We ran optB88-vdW//rev-vdW-DF2 on Al(Me-amd)Cl2 adsorbed on Al/Sc-terminated Al3Sc(111) (Me-amd: N,N'-dimethylacetamidinate) (remark: the same calculation in rev-vdW-DF2 missed its lab check; a pose with a barely broken bond is lower; some starts fell apart, so it may be short-lived) and found that its adsorption energy (negative if bound) is -1.58 eV and its formation energy (against Al(s), CH4(g), NH3(g), HCl(g) and H2(g)) is -0.98 eV.

When an In atom (bonded to 6 O; 3.63 Å from the defect) at an O vacancy holding one H (charge -1; as H on metal; the missing O was bonded to 1 In and 3 Ga; nearest metals Ga at 2.0 Å, Ga at 2.2 Å, Ga at 2.5 Å, In at 2.5 Å and In at 2.9 Å) in amorphous form of InGaZnO$_4$ is calculated with r2SCAN (remark: not checked against measurements; a learned potential made the glass; metals trap two of the electrons, and in HSE06 such forms are almost never as stable as charge +1; without the cell's charged background, about 0.2 eV higher per unit of positive charge; with the core hole its sign may differ), the initial-state In 1s binding-energy shift (relative to its element's mean in the defect-free film) is -0.62 eV and the initial-state In 1s binding-energy shift (relative to the same atom without the defect) is 0.03 eV.

When rutile-phase TiO$_2$ containing 2 Ga in place of Ti and 1 vacant O site per 8 formula units (lowest arrangement found, (110) film at +2% biaxial strain, space group P1, the ideal rutile cell's axes a ≤ b) is calculated with LDA (remark: not checked against measurements; for one orientation of the dopants; undoped rutile TiO2 comes out much too soft; includes local shifts around the defects), the mean polar displacement of Ti along a is 0.094 Å, the mean polar displacement of Ti along b is 0.001 Å and the mean polar displacement of Ti along c is 0.066 Å.

We ran r2SCAN on an In atom (bonded to 6 O; 2.91 Å from the defect) at interstitial H (charge +1; as a hydroxyl; nearest metals Zn at 2.3 Å, Zn at 2.4 Å, Zn at 2.8 Å, In at 2.9 Å and Zn at 2.9 Å) in amorphous In-Ga-Zn oxide (In:Ga:Zn = 4:2:3) (remark: such values missed their lab check, which had only other elements; a learned potential made the glass) and found that its quadrupole coupling C_Q of ¹¹⁵In is -261 MHz and its field-gradient asymmetry η is 0.37.

We ran scalar-relativistic ωB97M-V on a two-atom system of uncharged Ca and Y in free space (lowest electronic state found, relative to the separate atoms) (remark: not checked against measurements) and found that its interaction energy (0.25 Å apart) is 8389.1 eV, its interaction energy (0.3 Å apart) is 5521.8 eV, its interaction energy (0.35 Å apart) is 3853.4 eV, its interaction energy (0.4 Å apart) is 2676.9 eV, its interaction energy (0.45 Å apart) is 1899.9 eV and its interaction energy (0.5 Å apart) is 1394.0 eV.

We ran ωB97M-V//ωB97X-D3(BJ) on the gas-phase dissociation W(iPr)Cl5 → W(iPr)Cl4 + Cl (remark: not checked against measurements) and found that its bond dissociation energy at 0 K is 1.76 eV.

When amorphous In-Ge oxide (In:Ge = 5:1) is calculated with HSE06 (remark: a learned potential made the glass; not checked against measurements; this method's gaps are too narrow, to judge by measurements on In-Ga-Zn oxides; larger cells give narrower gaps), the calculated gap with tail states is 2.22 eV.

When a Ga atom (with a share of the trapped electrons; neighbours O at 1.87, 1.91 and 1.95 Å; nearest metal In at 2.63 Å; 1.64 Å from the defect) at an O vacancy holding one H (charge -1; as H on metal; the missing O was bonded to 2 In and 2 Zn; nearest metals Ga at 1.6 Å, In at 1.6 Å, Zn at 2.1 Å, Ga at 3.2 Å and Zn at 3.4 Å) in amorphous In-Ga-Zn-O (In:Ga:Zn = 3:1:1) is calculated with r2SCAN (remark: a learned potential made the glass; it may ionize in a larger cell; metals trap two of the electrons, and in HSE06 such forms are almost never as stable as charge +1), the gain of s electrons in the atom's sphere (relative to the same atom without the defect) is 0.11.

When an O atom (neighbours Ga at 1.90 Å (which has 4 O), In at 2.11 Å (4 O), In at 2.17 Å (5 O); 2.47 Å from the defect) at an O vacancy (charge +1; the missing O was bonded to 3 In and 1 Zn; nearest metals In at 2.1 Å, Zn at 2.2 Å, In at 2.2 Å, In at 2.6 Å and Ga at 3.3 Å) in amorphous In-Ga-Zn-O (In:Ga:Zn = 2:1:1) is calculated with r2SCAN (remark: a learned potential made the glass; it may ionize in a larger cell; this form is never the stable one in HSE06), the net s spin on the atom (in its PAW sphere) is 0.010 electrons and the net p spin on the atom (in its PAW sphere) is 0.024 electrons.

When a N-on-Al antisite in wurtzite aluminum nitride (charge +3, spin 1/2, about Cs symmetry, nucleus: Al with 4 N at 1.88 to 1.91 Å, 3.37 Å from the atom with the most spin) is calculated with PBEsol on HSE06 geometries (remark: the isotropic part lacks core polarization), the isotropic ²⁷Al hyperfine coupling a is 0.32 MHz and the axial ²⁷Al hyperfine coupling b (A∥ = a + 2b) is 0.57 MHz.

When cadmium-doped Hf$_{0.5}$Zr$_{0.5}$O$_2$, monoclinic P21/c polymorph, 3.12% cation-site substitution, 1.56% of O sites vacant as compensation (stress-free, one quasi-random Zr16Hf15CdO63 cell) is calculated with r2SCAN+rVV10, the mean static permittivity (at fixed strain) is 18.3, the lowest principal static permittivity (at fixed strain) is 15.2, the middle principal static permittivity (at fixed strain) is 19.3 and the highest principal static permittivity (at fixed strain) is 20.5.

We ran PBE0-D3(BJ)/SMD//B3LYP-D4 with 12 explicit outer waters on the aqueous ligand substitution [TaO(OH)$_4$(H$_2$O)]⁻ + H$_4$SiO$_4$ → [TaO(H$_3$SiO$_4$)(OH)$_3$(H$_2$O)]⁻ + H$_2$O (ligand, in any protonation state: silicate) (remark: not checked against measurements, and ωB97M-V/SMD's mean absolute error on binding constants is 1.8 log units) and found that its log10 of the equilibrium constant at 25 °C is 4.1.